Simulation summary

gas-phase CH₂F fragmenting into CHF and atomic hydrogen; PBE0-D3(BJ)//ωB97X-D3(BJ) (remark: not checked against measurements); dissociation energy at 0 K 4.24 eV
an isolated pair of neutral Ti and Sb atoms, lowest electronic state found, relative to the separate atoms; scalar-relativistic ωB97M-V (remark: not checked against measurements); V(r = 0.25 Å) 11418.3 eV; V(r = 0.3 Å) 7373.3 eV; V(r = 0.35 Å) 4970.0 eV; V(r = 0.4 Å) 3485.7 eV; V(r = 0.45 Å) 2530.2 eV; V(r = 0.5 Å) 1885.4 eV
amorphous InGaZnO₄ cooled from the melt at 270 K/ps, O atom (bonded to 2 In, 1 Ga and 1 Zn; 3.56 Å from the defect) at an O vacancy (charge 0; the missing O was bonded to 1 In and 2 Ga; nearest metals Ga at 1.4 Å, Ga at 1.5 Å, In at 2.3 Å, In at 3.3 Å and In at 3.7 Å); r²SCAN (remark: not checked against measurements; a learned potential made the glass; includes a lasting rearrangement of the glass; with the core hole its sign may differ); initial-state ΔBE(O 1s) vs. the O mean in the defect-free film -0.01 eV; initial-state ΔBE(O 1s) vs. the same atom without the defect -0.08 eV
bare Ru(0001) surface, Cl atom (in CH3Cl2Si; bonded to Si, and to Ru of the surface; one of 2 alike) of reacted SiMeCl3 (split into CH3Cl2Si (on Ru) and Cl (on Ru)), adsorbed at a surface density of 0.99 × 10¹⁴ per cm²; r2SCAN ΔSCF on r2SCAN+rVV10 geometries (remark: not checked against measurements; other products may be lower); core-level Cl 2p3/2 binding-energy shift (relative to Cl bonded to Si in gaseous SiMeCl3, after adding the adsorbate-free surface's work function) -2.11 eV; initial-state part of the Cl 2p3/2 shift (relative to Cl bonded to Si in gaseous SiMeCl3, after adding the adsorbate-free surface's work function) 0.81 eV; final-state (screening) part of the Cl 2p3/2 shift (relative to Cl bonded to Si in gaseous SiMeCl3, after adding the adsorbate-free surface's work function) -2.92 eV
CH₂C* → CH₂* + C* on Rh(111); optB88-vdW//rev-vdW-DF2 (remark: the same calculation in rev-vdW-DF2 missed its lab check); activation energy (Ea) relative to the adsorbed reactant state 1.63 eV
amorphous In-Ga-Zn-O (In:Ga:Zn = 3:1:1), O atom (bonded to 4 In; 3.80 Å from the defect) at interstitial H (charge -1; as a hydroxyl; nearest metals In at 2.4 Å, In at 2.5 Å, In at 2.9 Å, Ga at 2.9 Å and Ga at 3.3 Å); HSE06 on r2SCAN geometries (remark: such values missed their lab check; a learned potential made the glass; metals trap two of the electrons, and in HSE06 such forms are almost never as stable as charge +1); ¹⁷O quadrupolar coupling constant C_Q -2.27 MHz
Al₂O₃ film on the As-terminated GaAs(001) substrate, Al atom (bonded to 4 O at 1.75 to 1.80 Å; 2.3 Å into the amorphous Al2O3 from the interface) in a stack; HSE (remark: one small model of the interface); aluminum partial atomic charge (IAO scheme, ground state) 1.35 e
CH-for-S substitution in a free-standing octahedral (1T) SnS₂ monolayer; rev-vdW-DF2 (remark: such values missed their lab check); (+2/+1) double donor level above the valence band -0.43 eV; (+2/+1) double donor level below the conduction band 1.92 eV; (+2/+1) transition level referenced to vacuum -7.38 eV; (+1/-1) transition level above the valence band 0.72 eV; (+1/-1) transition level below the conduction band 0.76 eV; (+1/-1) transition level referenced to vacuum -6.22 eV
fluorinated β-Ga₂O₃(010) with 11.6×10¹⁴ F/cm², top Ga atom (originally bonded to 3 F and 2 O) carrying 2 NH3, simulation cell with a 1.37 nm² cross-section parallel to the surface; r2SCAN+rVV10 (remark: a state may be metastable; the surface is metastable, as it has a lower form); net Bader charge on the Ga atom 2.00 e; total ligand charge from Bader analysis 0.31 e; outward atomic displacement of Ga 0.30 Å; shortest Ga-surface bond distance, d_min 1.88 Å; remaining back-bond count of the Ga atom to the surface 4
rearranged form of hydroxylated hexagonal La2O3(0001), with OH, after adsorbing 5.0 HCl per nm², removal of one surface atom as LaCl3(g), 1.20 nm² cell; rev-vdW-DF2//r2SCAN+rVV10 (remark: not checked against measurements; a rebuilt layer, which a real surface needn't reach; an upper bound); energy cost of removal at the easiest site found, with any ligands abstracted from the surface 4.20 eV
amorphous SiO2 with 4.1 F per nm², etch step (*O)SiF3 + FNO(g) → *ONO + SiF4(g) (FNO breaking the last Si-O back bond; once the site has reacted with 1 HF), at the Si that starts bonded to F at 1.56, F at 1.57, F at 1.57 and O at 1.61 Å, whose 1.61 Å bond breaks, 1.45 nm² cell; RPBE//r2SCAN+rVV10 (remark: r2SCAN+rVV10 missed its lab check on barriers; a lower path may exist; one patch of a glass that a learned potential made; one site of one small amorphous model; the surface is metastable, as it has a lower form); forward barrier from the adsorbed state 1.19 eV; energy of the transition state with respect to the infinitely separated reactants 1.21 eV; reverse barrier height measured from the adsorbed product state 1.19 eV
aqueous conversion of [Hf(C3H2O4)(OH)2(H2O)3] (distorted pentagonal bipyramidal, singlet, ligand bound by 2 carboxyl O) to [Hf(C3H3O4)(OH)3(H2O)2] (octahedral, singlet, ligand bound by 1 carboxyl O, protonated at carboxyl O), balanced by liquid water; ligand, in any protonation state: malonate; r2SCAN-D4/SMD//B3LYP-D4 with no outer waters (remark: not checked against measurements); ΔG°(25 °C) 13.1 kJ mol⁻¹
interstitial H in amorphous In-Ga-Zn oxide (In:Ga:Zn = 1:3:6), mean over sites; HSE06 (relaxed in HSE06) (remark: a learned potential made the glass; not checked against measurements; only 16 of 32 sites gave a value; a larger cell would probably lower r2SCAN's barrier at some sites); minimum barrier for a single hop converting M–H to hydroxyl, q = -1 1.25 eV
amorphous In-Ga-Zn-O (In:Ga:Zn = 1:2:1), In atom (bonded to 6 O; 3.61 Å from the defect) at an O vacancy holding two H (charge +2; as one H on metal and a hydroxyl; the missing O was bonded to 1 Ga and 3 Zn; nearest metals Zn at 1.8 Å, Zn at 1.9 Å, Zn at 2.1 Å, Ga at 2.4 Å and In at 3.4 Å); r²SCAN (remark: not checked against measurements; a learned potential made the glass; without the cell's charged background, about 0.2 eV higher per unit of positive charge; with the core hole its sign may differ); initial-state ΔBE(In 1s) vs. the In mean in the defect-free film -0.01 eV; initial-state ΔBE(In 1s) vs. the same atom without the defect 0.12 eV
amorphous In-Ga-Zn-O (In:Ga:Zn = 2:1:1), O atom (bonded to 1 In, 1 Ga and 2 Zn; 3.04 Å from the defect) at an O vacancy holding two H (charge 0; as two H on metals; the missing O was bonded to 1 In, 1 Ga and 1 Zn; nearest metals Zn at 1.5 Å, Ga at 2.0 Å, In at 2.2 Å, Ga at 2.8 Å and Zn at 3.7 Å); LAK on r2SCAN geometries (remark: such values missed their lab check; a learned potential made the glass); ¹⁷O quadrupolar coupling constant C_Q -2.30 MHz
polar Pca2₁ ZrO₂ with cation-site fractions of 6.25% Ba and 6.25% W, fully relaxed, one Zr₂₈Ba₂W₂O₆₄ special quasirandom structure (SQS), single-domain, x_1 along the long axis and x_3 along P, with P referenced to fluorite; HSE (remark: not checked against measurements; the polar phase is strongly distorted); C44 52 GPa; C55 35 GPa; C66 70 GPa
HCN/W(110); optB88-vdW//rev-vdW-DF2 (remark: the same calculation in rev-vdW-DF2 missed its lab check); adsorption energy (negative values indicate binding) -3.44 eV; energy of formation from CH₄(g), NH₃(g) and H₂(g) -0.34 eV
reaction Ir(acac)3* + H* → Ir(acac)2* + Hacac* on Ir(211), Hacac: acetylacetone (enol), acac: acetylacetonate; RPBE//rev-vdW-DF2 (remark: the path may rise further; only an estimate, as no saddle converged); transition-state energy relative to the separately adsorbed reactants 2.52 eV
monolayer SnSe₂ on monolayer ZrSe₂ in antiparallel AbC BaC stacking, stacking order: bottom → top, anions: uppercase, in-plane lattices: strained to match; r2SCAN+rVV10 (remark: not checked against measurements); VB edge position at Γ relative to E_vac on the upper side -6.066 eV; layer 1 character of the valence-band maximum (bottom layer = 1) 99 %; layer 2 character of the valence-band maximum (bottom layer = 1) 1 %; conduction band minimum at M relative to the top vacuum level -5.307 eV; projected weight of the lowest-energy conduction band state on layer 1 from the bottom 52 %; projected weight of the lowest-energy conduction band state on layer 2 from the bottom 48 %
cubic ruthenium monosilicide (RuSi) (space group Pm3̄m, cubic), one S atom captured by the Si monovacancy, 8 Ru and 5 Si around the sulfur atom; r²SCAN; QTAIM atomic charge q(S) -0.42 e; Bader atomic volume of sulfur 12.5 Å³
OH on S's site in free-standing monolayer 1T-HfS2; HSE (remark: such sites, shapes and spins missed their lab check); overall spin moment when the charge is +1 0.0 μ_B; overall spin moment when the charge is -1 0.0 μ_B
amorphous Al₂O₃ surface with an OH density of 7.2 nm⁻², MoO2Cl2 adsorbed on a full inhibitor layer of benzotriazole (bound by benzotriazole + OH* → C6H4N3* + H2O; 3.6 per nm²), less one molecule per cell,, cell footprint 1.11 nm²; ωB97M-V//r2SCAN+rVV10 (remark: not checked against measurements; includes a rearrangement of the surface; one patch of a glass that a learned potential made; the slab has a lower form); molecular adsorption energy, E(surface + molecule) − E(surface) − E(molecule) -1.33 eV
imidazole adsorbed on Si(100)-(2×1), with one H on each dimer atom, molecular adsorption, coverage 0.85 nm⁻²; r2SCAN+rVV10; shortest non-bonded adsorbate H to surface H distance 2.05 Å
interstitial H atom in the vicinity of the a-Al₂O₃/a-In₃GaZn₂O₈ interface, depth of 0.5 Å in amorphous In₃GaZn₂O₈ from interface 1, 1 O neighbor(s) in charge state +1, 1 In and 1 Zn neighbor(s) in charge state -1; HSE (remark: one site in one model); net spin moment, q = -1 0.00 μ_B; d(H–Zn), shortest bond of the H atom, q = -1 1.641 Å; intrinsic atomic orbital charge, H atom, q = -1 -0.32 e
cobalt disilicide (CoSi₂), close-packed ledge of type A, with a fourfold microfacet, on (111)-oriented surfaces, C1 (fluorite) structure, non-reconstructed stepped (335) surface, whole Si-Co-Si sandwich outermost, stoichiometric one-layer steps between 11.9 Å terraces, energetically second most favourable edge in PBEsol halfway between the chemical potential limits, edge coordination down to 5 at Si; GGA-PBEsol (remark: such dipoles came out smaller than the few measured ones); step dipole moment per repeat unit (positive when it reduces the work function) 0.260 D
Hf₀.₅Zr₀.₅O₂ with the monoclinic P21/c structure, N incorporated on 3.12% of anion sites, O-site vacancies (1.56%) providing charge compensation, on a (001) polar-phase template at +2% epitaxial strain, in its own energetically favored orientation, one Hf₁₆Zr₁₆O₆₁N₂ quasirandom configuration; HSE06 on r2SCAN+rVV10 geometries (remark: not checked against measurements); computed Eg (counting any defect levels) 4.92 eV
aqueous cleavage of the Sn-O bond of Sn(CH3)(OH)2-OSn(OH)2CH3 (a cluster model of a tin-oxo resist) by acid hydrolysis with H3O⁺, hydrolysis reaction, 3 additional explicit waters, etchant concentration 1 mol/L; ωB97M-V/SMD//B3LYP-D4 (remark: this method missed its lab check; the change with temperature is unreliable; rough, as its top isn't a saddle; the metal has fewer neighbors than in many solids, so may react far more easily than its film; the metal may hold too few waters; ωB97M-V's barriers on metals are below measured ones; forms with a further bridge, which can be much lower, were left out); activation free energy at 80 °C (largest rise from the reactants or any earlier minimum) 12.2 kJ mol⁻¹; log10 of the Eyring rate constant per bond (s⁻¹) at 80 °C and 1 M etchant 11.1; activation free energy at 160 °C (largest rise from the reactants or any earlier minimum) 17.2 kJ mol⁻¹; log10 of the Eyring rate constant per bond (s⁻¹) at 160 °C and 1 M etchant 10.9
B6C (space group Cmcm); optB88-vdW//rev-vdW-DF2 (remark: not checked against measurements); heat of formation at 298 K from harmonic phonons -0.063 eV/atom
reaction Hf(N(CH3)2)* → Hf(CH3NCH2)* + H* on Hf/N-terminated HfN(100); r2SCAN+rVV10//rev-vdW-DF2 (remark: this method puts whole depositions too far uphill; the program warned about an electronic state); reaction energy with each species adsorbed separately -0.28 eV
gas-phase reaction Mg(nacnac)2 → Mg(nacnac) + nacnac, nacnac: N,N'-dimethyl-2,4-pentanediiminato; ωB97M-V//PBE0-D3(BJ) (remark: not checked against measurements); bond dissociation enthalpy at 298 K 472.5 kJ mol⁻¹; Gibbs energy change on reaction at 298 K and 1 bar 407 kJ mol⁻¹; Gibbs energy change on reaction at 500 K and 1 bar 361 kJ mol⁻¹; Gibbs energy change on reaction at 700 K and 1 bar 315 kJ mol⁻¹
Y/Nb co-substituted ZrO₂ (monoclinic, P21/c) with cation fractions of 6.25% and 6.25%, respectively, on a (001) polar-phase template at 0% epitaxial strain, in its own energetically favored orientation, one Zr₂₈Y₂Nb₂O₆₄ quasirandom configuration; HSE06 on r2SCAN+rVV10 geometries (remark: not checked against measurements); total energy relative to the ferroelectric orthorhombic (Pca2_1) film -46.1 meV per formula unit
F-substituted a-HfO₂ (initially bare, 0.8 O nm⁻² replaced, 2 F for each), simulation cell with a 1.20 nm² cross-section parallel to the surface; HSE06//r2SCAN+rVV10 (remark: one patch of a glass that a learned potential made); change in the vacuum level from the unmodified surface, with potentials aligned deep in the slab 0.32 eV